Simulation summary

crystal, symmetry, system, measured, theory, work function [eV]
(11-20) intermetallic TaWMo surface, P3m1, 9.1-Å-thick slab, -, PBE, 4.59
Ge1 Pt2 Si1, -, "film, in (100) orientation,, ~8 Å slab cut parallel to {110} of the tetragonal parent structure, with Sn occupying the outermost Ge sites", -, PW91, 4.34
PtCuSn2, Pnnm, "(010) surface, 10.5 Å film", -, PBEsol, 4.48
rhodium silicide (Rh3Si2), -, "film, in (0001) orientation,, ~10 Å thick, outermost Rh replaced by Pt", -, PBEsol, 4.89
(1 1 0) intermetallic Mn2CoNi surface, P4/mmm, 6.1-Å-thick slab, -, PBEsol, 4.73
Te, -, "film, in (0001) orientation,, ~14 Å thick, outermost Te replaced by S", -, PBE, 5.49
(0 0 1) B20 NiSi surface, P213, 8.9-Å-thick slab, NiSi (Pnma): work function = 4.82 eV, r2SCAN+rVV10, 4.86
(1 1 0) rutile RhO2 surface, -, 9.5-Å-thick slab, -, optB88-vdW, 6.80